Computed values

## aqueous conversion of [Ni(C4H13N3)(H2O)3]²⁺ (octahedral, triplet, ligand bound by 3 amine N) to [Ni(C4H13N3)(H2O)2]²⁺ (square pyramidal, triplet, ligand bound by 3 amine N), balanced by liquid water; ligand, in any protonation state: diethylenetriamine
LC-ωPBE-D3(BJ)/SMD//B3LYP-D4 with no outer waters results
remark: not checked against measurements
standard Gibbs energy change (ΔG°, 25 °C): 8.2 kJ/mol

## gas-phase reaction Cu(dmap)2 + NH3 → Cu(NH2)(dmap) + Hdmap, dmap: 1-dimethylamino-2-propoxo
PBE0-D3(BJ) results
remark: not checked against measurements
enthalpy of reaction at 298 K: 101.4 kJ/mol
reaction entropy change at 298 K, 1 bar: 71 J/(mol K)

## In-Ga-O in the amorphous phase (In:Ga at. ratio 1:5), Ga atom (with a share of the trapped electrons; neighbours O at 1.88, 1.94, 1.95 and 1.99 Å; nearest metal Ga at 2.81 Å; 2.07 Å from the defect) at an O vacancy holding one H (charge -1; as H on metal; the missing O was bonded to 1 In and 3 Ga; nearest metals Ga at 1.5 Å, Ga at 2.1 Å, Ga at 2.1 Å, In at 2.3 Å and In at 3.5 Å)
r²SCAN ΔSCF results
remark: not checked against measurements; a learned potential made the glass; metals trap two of the electrons, and in HSE06 such forms are almost never as stable as charge +1; without the cell's charged background, about 0.2 eV higher per unit of positive charge
Ga 2p core-level binding energy shift relative to the Ga average in the defect-free film: -0.39 eV

## Rh in Fm-3m, no. 225, Cr substituting for Rh at the unstable stacking fault for 1/6[11-2] slip on (111)
r2SCAN results
chromium Bader net charge at the nearest site to the fault plane: 1.01 e
dNN(Cr), site closest to fault plane: 2.622 Å
Q_Bader(Cr), far from the fault: 1.02 e
dNN(Cr) far from the fault: 2.667 Å
relaxation volume Ω_rel in the bulk-like region distant from the fault: -0.8 Å³

## m-phase HfO2 with P21/c symmetry, epitaxially strained to the (011) plane of the polar phase at +3% biaxial strain, in its own lowest-energy orientation
r²SCAN+rVV10 results
remark: not checked against measurements
smallest pseudocubic lattice constant: 4.894 Å
second-longest pseudocubic lattice parameter: 5.036 Å
max(apc, bpc, cpc): 5.388 Å

## the fourth transition state in the aqueous oxidation of the Ge-S bond of GeH2(OH)-SGeH3 (a cluster model of GeS2) by H2O2, 3 further explicit waters, etchant at 1 mol/L, multistep oxidation; at this point: Ge-S breaks and H transfer
B3LYP-D4/C-PCM results
length of the Ge–S bond to the leaving group: 3.112 Å
absolute value of the imaginary frequency: 472 cm⁻¹

## CH3CC/Mo(110)
r²SCAN+rVV10//rev-vdW-DF2 results
remark: the same calculation in rev-vdW-DF2 missed its lab check
formation energy (reference species: CH4(g), H2(g)): 1.67 eV

## intermediate in the gas-phase ligand-exchange reaction ZrCl4 + Al(C2H5)3 → Zr(C2H5)Cl3 + Al(C2H5)2Cl, singlet, both breaking and forming bonds present
ωB97X-D3(BJ) results
separation of the aluminum and chlorine atoms between which the reaction forms a bond: 2.24 Å
Al–Cl Mayer BO (bond made in the reaction): 0.72

## initially adsorbate-free β-Ga2O3(010) surface in a rearranged configuration, at an adsorbed HCl loading of 15.3/nm², surface unit cell of 1.37 nm²
r²SCAN+rVV10 results
remark: a rebuilt layer, which a real surface needn't reach; from a provisional projection
pre-modification mean ICOHP of the back bonds to O that survive, at surface Ga that becomes bonded to 1 added Cl: -5.10 eV
mean ICOHP per intact Ga–O back bond in the modified surface, surface Ga carrying 1 added Cl: -4.71 eV

## GaN, point defect Sb_Ga, net charge +2 e
r2SCAN results
remark: such values missed their lab check, which had only other elements
Ga 2p core-electron binding energy shift ΔCEBE referenced to defect-free bulk (initial-state model, mean of 3 atoms at a distance of 3.2 Å from the defect centre): 0.91 eV
Ga 2p core-electron binding energy shift ΔCEBE referenced to defect-free bulk (initial-state model, mean of 9 atoms at a distance of 3.3 Å from the defect centre): 0.91 eV

## an isolated pair of neutral Ar and Cd atoms, lowest electronic state found, spin-unrestricted
scalar-relativistic ωB97M-V results
remark: the basis may hold a barely bound electron too tightly; unlike r2SCAN's
net number of unpaired spins at a separation of 0.45 Å: 2

## SiCl4 adsorbed on the clean La2O3(0001) surface of the hexagonal phase, adsorbed without dissociation, 0.83/nm²
r²SCAN+rVV10 results
remark: at best metastable, as a reacted form is lower in r2SCAN+rVV10
shortest interfacial Cl-La bond, adsorbate Cl to substrate La: 3.02 Å
shortest interfacial Si-O bond, adsorbate Si to substrate O: 1.68 Å
largest change in Si-Cl bond length on adsorption: 0.155 Å

## Ir in Fm-3m, free-standing 0.89 nm thick (111) film, 4 atomic layers, 300 K, current along [1-21]
r2SCAN results
remark: not checked against measurements
ballistic electrical conductance per unit width with a rigid -0.2 eV shift of the Fermi level: 20.2 G₀/nm
ballistic electrical conductance per unit width with a rigid -0.1 eV shift of the Fermi level: 19.6 G₀/nm
ballistic electrical conductance per unit width with a rigid +0.1 eV shift of the Fermi level: 18.3 G₀/nm
ballistic electrical conductance per unit width with a rigid +0.2 eV shift of the Fermi level: 18.5 G₀/nm

## surface-bound CH3NC(CH2)NCH2 on silicon-terminated NiSi2(111)
r²SCAN+rVV10//rev-vdW-DF2 results
remark: the same calculation in rev-vdW-DF2 missed its lab check
ΔEf (vs. CH4(g), NH3(g), H2(g)): 4.63 eV

## amorphous SiO2 with 4.1 F per nm², inhibitor layer of aniline (bound by aniline + F* → C6H6N* + HF), 1.45 nm² cell
optB88-vdW//r²SCAN+rVV10 results
remark: r2SCAN+rVV10 missed its lab check on layers' densities and losses; one patch of a glass that a learned potential made; the full layer is unfavourable at 200 °C and 100 Pa; the slab has a lower form; this layer may not form
mean reaction energy of the molecules added between 2.8 and 3.4 per nm²: 0.32 eV
mean reaction energy of the molecules added between 3.4 and 4.1 per nm²: 0.92 eV

## the aqueous conversion of [Ce(HPO4)(H2O)8]⁺ (tricapped trigonal prismatic, doublet, ligand bound by 1 phosphoryl O, protonated at phosphoryl O) to [Ce(HPO4)(H2O)7]⁺ (dodecahedral, doublet, ligand bound by 1 phosphoryl O, protonated at phosphoryl O), balanced by liquid water; ligand, in any protonation state: phosphate
LC-ωPBE-D3(BJ)/SMD//B3LYP-D4 with no outer waters results
remark: not checked against measurements
standard Gibbs energy change (ΔG°, 25 °C): -7.5 kJ/mol

## CaSi in Cmcm, no. 63, vacancy-mediated Ca self-diffusion jump, migration path of 3.83 Å, initial-to-final site vector (-0.5, -0.22, -0.5) in crystal coordinates
LAK + a wind-force scattering model results
remark: the same calculation in r2SCAN missed its lab check; the calculated sign isn't robust
electromigration wind-force coefficient K, Z*_wind × ρ, with j parallel to the jump vector (negative = force in the direction of electron flow): 45 μΩ-cm

## an O vacancy near the interface of amorphous ZrO2 on amorphous Al2O3, 4.1 Å into the amorphous ZrO2 from interface 2, at a site bonded to 3 Zr
HISS results
remark: one site in one model; not converged with the cell's size; a lower structure may be missing; the same calculation in HSE06 missed its lab check
U_eff (q = +1): -0.08 eV

## zinc-blende ZnS(110), with one H2S for each top Zn, a third of them split into SH and H, etch step *Zn + *SH + HBr(g) → *Zn-Br + H2S(g) (HBr turning SH into H2S), surface unit cell of 1.22 nm²
HSE06-D3(BJ)//r²SCAN+rVV10 results
remark: not checked against measurements; the reference surface relaxed to a lower form
pre-reaction adsorption energy, negative for a bound state: -0.41 eV
ΔEr from isolated reactants to desorbed products: -0.57 eV
overall reaction energy at the most favorable site found, separated reactants to separated products: -0.59 eV

## ZnO, point defect H_i, most stable geometry for each charge state
HSE06 results
remark: not checked against measurements
trace of the relaxation volume tensor for q = +1, EF at the VBM: 9.3 Å³
trace of the relaxation volume tensor for q = +1, EF at the CBM: 11.9 Å³
change in formation energy per unit tensile biaxial strain in the (001) plane for charge state +1 with the Fermi level at the valence band maximum: -92 meV/%
strain sensitivity of the charged-state formation energy at the VBM, q = +1, uniaxial tensile stress along [100], signed per unit tensile strain: -26 meV/%

## NbLiO3 in R3c, no. 161, structure type LiNbO3, tensile axis ∥ [2-1-10], other σij = 0
r2SCAN results
lateral strain ε_lat normal to the plane containing the load axis and [01-10] at 1% longitudinal tensile strain: -0.2 %
lateral strain ε_lat normal to the plane containing the load axis and [01-10] at 2.5% longitudinal tensile strain: -0.5 %
lateral strain ε_lat normal to the plane containing the load axis and [01-10] at 5% longitudinal tensile strain: -1.0 %
lateral strain ε_lat normal to the plane containing the load axis and [01-10] at 6.2% longitudinal tensile strain: -1.1 %
lateral strain ε_lat normal to the plane containing the load axis and [01-10] at 7.5% longitudinal tensile strain: -1.3 %
lateral strain ε_lat normal to the plane containing the load axis and [01-10] at 8.1% longitudinal tensile strain: -1.3 %

## Ca3Ni4Ga4 in I-43m, r2SCAN structure
r2SCAN results
G/A (ballistic) across (001): 0.303 ×10¹⁵ S/m²
G/A (ballistic) across (110): 0.326 ×10¹⁵ S/m²
G/A (ballistic) across (111): 0.340 ×10¹⁵ S/m²

## β-Si3N4, point defect O_N, site: N 2c (3-fold axis), charge state: +1, w/o free-carrier scattering, directional avg.
r²SCAN + T-matrix and Boltzmann transport results
remark: this method missed its lab check on dopants that give free carriers; the defect's scattering is probably a little low; this method makes the pure crystal's conductivity far too high
phonon thermal conductivity at 300 K and a defect density of 1 × 10¹⁷ cm⁻³: 205 W/(m·K)
phonon thermal conductivity at 300 K and a defect density of 1 × 10¹⁸ cm⁻³: 205 W/(m·K)
kL (300 K, defect conc. 1e19 cm⁻³): 203 W/(m·K)
lattice thermal conductivity at 300 K for a defect concentration of 1 × 10²⁰ cm⁻³: 187 W/(m·K)
lattice thermal conductivity (LTC) with 1 × 10^21 defects/cm^3 at T = 300 K: 131 W/(m·K)

## V_O in low-density a-InGaZnO4 (5.53 g/cm³), 168-atom model no. 7
HSE06 (relaxed in HSE06) results
remark: a learned potential made the glass; not checked against measurements; the RPA puts such levels lower in energy; corrected for the glass's own relaxation
energy of the conduction band minimum relative to the (+2/0) transition level, between each charge state's most favourable site: 0.02 eV

## F⁻-induced Si–O bond scission in the SiO2 model cluster Si(OSiH3)2(OH)-OH in water, associative pathway, 3 additional explicit waters, etchant concentration 1 mol/L
LC-ωPBE-D3(BJ)/SMD//B3LYP-D4 results
remark: this method missed its lab check
Δ‡G at 25 °C (greatest increase from the reactants or any preceding local minimum): 97.8 kJ/mol
decadic logarithm of the Eyring–Polanyi rate per bond in s⁻¹ at 25 °C with etchant at 1 mol dm⁻³: -4.3

## Ta(110) (clean surface), ordered monolayer of the phosphonic acid C12H27O3P (R-PO(OH)2 → RPO3* + H2, R = dodecyl), 5.21 molecules/nm², 2 per cell
optB88-vdW on rev-vdW-DF2 geometries results
remark: not checked against measurements; noisy by about 0.05 eV
bare-surface work function Φ0: 4.99 eV

## gas-phase dissociation WO(NMe2)2⁺ → WO(NMe2)⁺ + NMe2
ωB97M-V//ωB97X-D3(BJ) results
remark: not checked against measurements; a ground state's spin is unsure; spin-contaminated
0 K dissociation energy: 4.94 eV

## gas-phase reaction WF2(OH)4 → WF2(OH)3 + OH
a collision-limit estimate on r²SCAN-D4//PBE0-D3(BJ) results
remark: not checked against measurements
log10 of an upper bound on the high-pressure rate constant in s⁻¹ at 200 °C: -23.1
log10 of an upper bound on the high-pressure rate constant in s⁻¹ at 300 °C: -15.9
log10 of an upper bound on the high-pressure rate constant in s⁻¹ at 400 °C: -10.9

## ligand-dissociation step Ru(CH3C(CH)C(CH2)CH3)* ⟶ Ru* + CH3C(CH)C(CH2)CH3* at the Ru(10-15) surface
harmonic transition-state theory on rev-vdW-DF2 results
remark: this method missed its lab check on barriers; no saddle was found on the path
log10(kf/s⁻¹) at 200 °C: 6.8
log10(kf/s⁻¹) at 300 °C: 8.1
log10(kf/s⁻¹) at 400 °C: 9.0
common logarithm of the rate constant of the back reaction in s⁻¹ per site, at 300 °C and unit coverages: 8.2

## gas-phase EI fragmentation IO2 + e⁻ → [IO]⁺ + O + 2e⁻
PBE0-D3(BJ)//ωB97X-D3(BJ) results
remark: not checked against measurements
thermochemical threshold at 0 K: 12.07 eV

## the gas-phase dissociative electron attachment e⁻ + MgHCl → MgCl⁻ + H
r²SCAN-D4//ωB97X-D3(BJ) results
remark: not checked against measurements
thermochemical threshold at 0 K: 1.43 eV

## amorphous Al2O3 on amorphous SiO2, O vacancy (charge 0; 5.9 Å into the amorphous SiO2 from the interface; nearest its centre are Si at 1.4 Å, Si at 1.5 Å and O at 2.4 Å) in a stack
PBEsol on HSE06 geometries results
remark: atoms' shifts narrowly missed their lab check; one small model of the interface
initial-state Si 2p BE with the defect minus that without it, for one atom 1.4 Å from the defect center: -0.12 eV
initial-state Si 2p BE with the defect minus that without it, for one atom 1.5 Å from the defect center: -0.04 eV
defect-induced ΔEB(O 1s) (initial state, averaged over 2 atoms 2.4 Å from the defect center): 0.03 eV
defect-induced ΔEB(O 1s) (initial state, averaged over 2 atoms 2.5 Å from the defect center): 0.06 eV
initial-state O 1s BE with the defect minus that without it, for one atom 2.8 Å from the defect center: -0.01 eV
initial-state O 1s BE with the defect minus that without it, for one atom 2.9 Å from the defect center: -0.15 eV